Simulation summary

When one H2O molecule on free-standing pristine monolayer InSe is calculated with HSE06-D3(BJ) on r2SCAN+rVV10 geometries (remark: r2SCAN+rVV10 missed its lab check on the few such cases measured; bonds of the sheet break open; an electronic state is unsure; partly strain, at r2SCAN+rVV10's lattice constant), the overall permeation barrier measured from the well inside the opening is 0.73 eV.